[PET-OMat-S (machine-learned potential)] cesium monosilicide (space group Cmcm, #63), neutral vacant Cs site, in the cesium-rich limit, using a cell of 36 atoms: ΔEf = 0.63 eV
[MS2] Ti5Ge3 (space group P6_3/mcm, #193), neutral O in an interstitial position, in the germanium-rich limit, using a cell of 32 atoms (remark: doubtful: it includes the strain energy of another functional's geometry): ΔEf = -5.67 eV
[r2SCAN+rVV10] MgSn3O4 (space group I4mm), neutral O vacancy, 32-atom cell, from the pure elements (remark: doubtful: it includes the strain energy of another functional's geometry): ΔEf = 4.92 eV
[PET-OMat-S+D3(BJ) (machine-learned potential)] LiPdO6Cl (space group P312, #149), neutral Pd self-interstitial, relative to the pure elements, supercell of 27 atoms: ΔEf = -2.78 eV
[PBE+D3] Li3BaGaTe4 (space group P-43m, #215), neutral Te on the Li site, relative to the pure elements, supercell of 36 atoms (remark: doubtful: it includes the strain energy of another functional's geometry): ΔEf = 2.48 eV
[PBE+D3] Al4GeSiS10 (space group Pmn2_1, #31), neutral S self-interstitial, relative to the pure elements, supercell of 32 atoms (remark: doubtful: it includes the strain energy of another functional's geometry): ΔEf = 0.26 eV
[PET-MAD-S 1.6 (machine-learned potential)] Si2CGe (space group P-4m2, #115), neutral Ge on the Si site (next to 2 C), relative to the pure elements, supercell of 32 atoms: ΔEf = 0.50 eV
[DFT-r2SCAN] zircon-type lutetium orthovanadate, neutral vacant Lu site, relative to the pure elements, supercell of 36 atoms: ΔEf = 16.65 eV